* hafnium oxide (Pca2₁), Ti substitutional on Hf, net spin moment: 1 μB for charge -1, 2 μB for charge -2: HISS + one-dimensional multiphonon theory with HSE06 coupling (remark: such values missed their lab check badly, and real capture can be far faster) σn (direct multiphonon, 300 K, q = -1) 3.9e-17 cm²